DFT (PBEsol) predicts that a manganese-on-iron substitution in FeZn6 (Fm-3m) (1 in 4) has an electronic DOS in a window of about ±0.4 eV centered on the Fermi energy of 0.325 states/eV per atom, a spin polarization P close to the Fermi level of 25.51 %, a net spin magnetisation per cell of 3.811 Bohr magnetons and a largest atomic spin magnetic moment of 1.644 Bohr magnetons.
DFT (LDA) gives Cr2Ta2C3 (P-1) an electronic DOS in a window of about ±0.4 eV centered on the Fermi energy of 0.513 states/eV per atom.
DFT (PBEsol) gives InGa3Sb4 (Pm-3m) an atomic volume of 24.3 Å^3/atom.
MS0 gives BeNaAgSnSe4 (I-4) an electron effective mass of 0.17 mₑ.
r2SCAN+D3(BJ)-ATM gives a bromine-on-selenium substitution (next to 2 Cd and 2 Zn) in ordered Cd0.375Zn0.625S0.625Se0.375 (Cm) (1 in 6) a substitution energy of 1.36 eV.
hybrid DFT (HSE06) predicts that the (110) surface of NiRuSb2Ti2 (I-42d) (4.2 Å film) has an ionization energy of 4.37 eV.
vdW-DF-C09 predicts that FeSc5 (C2/m) (remark: doubtful: it includes the strain energy of another functional's geometry) has a heat of formation of -0.04 eV/atom.
DFT (r2SCAN) predicts that a tellurium-on-sulfur substitution (site 1 of 4) in AgHgPS4 (Pc) (1 in 16) has a lattice parameter a of 6.359 angstrom, a unit cell dimension b of 6.594 angstrom, a unit cell dimension c of 9.876 angstrom, a mean nearest-neighbor distance dNN of the dopant site of 2.462 angstrom and an atomic volume change ΔΩ/Ω0 of 3.138 %.
SOGGA predicts that a gallium-on-cadmium substitution (site 3 of 3) in ordered Cd0.6Zn0.4S0.6Te0.4 (Cm) (1 in 9) (remark: doubtful: the moment doesn't fit the electron count, so bands are partly filled on this k-mesh) has a net spin magnetisation per cell of 0.556 Bohr magnetons and a largest atomic spin magnetic moment of 0.103 Bohr magnetons.
DFT (PBEsol) gives a (11-20)-cut slab of CuPt2Sc4Zn (about 9 Å thick ({110} on the underlying cubic axes), with Fe for the outermost Cu) a ⟨dNN⟩ of 2.634 angstrom, a distance between the outermost atomic planes of 7.057 angstrom and a nearest-neighbor distance between a substituted site and the rest of the film of 2.487 angstrom.
PET-OMat-S (machine-learned potential) gives Cu2In3Y3 (P-62m) a bulk modulus K of 63 GPa.
DFT (PBEsol) gives neutral sulfur on the tin site in SSnTe (I41md) (24-atom cell) (remark: doubtful: this method may have relaxed the cell to another structure than the given one) an electronic DOS in a window of about ±0.4 eV centered on the Fermi energy of 0.366 states/eV per atom.
r2SCAN+D3(BJ) gives the (10-10) surface of NSc3Zn (R-3c) (7.1 Å film) (remark: doubtful: it includes the strain energy of another functional's geometry) a surface energy σ of 2.12 J/m².
WC predicts that Te substituting for Cu in 2H-CuAlO2 (P63/mmc) (1 in 8) (remark: doubtful) has a net spin magnetisation per cell of 0.017 Bohr magnetons and a largest atomic spin magnetic moment of 0.003 Bohr magnetons.
hybrid DFT (HSE06) predicts that Cr2MnO8 (P-3) has a net magnetic moment μ of 0.27 μB per atom.
r2SCAN+rVV10 gives the (100) surface of BaCaPb (P4/nmm) (10.5 Å film) (remark: doubtful: it includes the strain energy of another functional's geometry) a surface energy σ of 0.68 J/m².
DFT (LDA) gives the (001) surface of Ga3La (C2/m) (13.9 Å film) (remark: doubtful: it includes the strain energy of another functional's geometry) a surface energy σ of 1.20 J/m².
hybrid DFT (HSE06) gives the (010) surface of GaAl4AsSb4 (Imm2) (10.7 Å film) a ⟨dNN⟩ of 2.576 angstrom, a distance between the top and bottom atomic planes of the slab of 8.988 angstrom and a minimum interatomic distance of 2.498 angstrom.
DFT (PBEsol) predicts that the (100) surface of ordered InP0.25As0.75 (Pmn21) (8.5 Å film) has a surface energy σ of 0.59 J/m².
hybrid DFT (HSE06) predicts that a (11-20)-cut slab of AlCoIr2 (about 8 Å thick, with Ag for the outermost Al) has a computed band-gap energy of 0.00 eV.
PET-MAD-S 1.6 (machine-learned potential) predicts that In2Al3P4Sb (R3m) has an elastic tensor component C44 of 31.12 GPa, an isotropic Poisson ratio (VRH) of 0.280, a HV (empirical estimate) of 5.152 GPa, a polycrystalline longitudinal sound velocity of 5.415 km/s, a shear sound speed (polycrystalline) of 2.994 km/s and a Debye temperature ΘD from the average sound velocity of 343.0 K.
DFT (LDA) predicts that neutral sulfur on the selenium site in MoSSe (Pmma) (24-atom cell, from the pure elements) (remark: doubtful: it includes the strain energy of another functional's geometry) has a defect formation energy of -0.47 eV.
DFT (LDA) gives the (001) surface of orthorhombic cesium permanganate (Pnma) (7.9 Å film) an ionization energy of 7.38 eV.
PET-MAD-S 1.6 (machine-learned potential) gives AsBr6La6Sb2 (P-31m) (remark: doubtful: it includes the strain energy of another functional's geometry) a heat of formation of -2.03 eV/atom.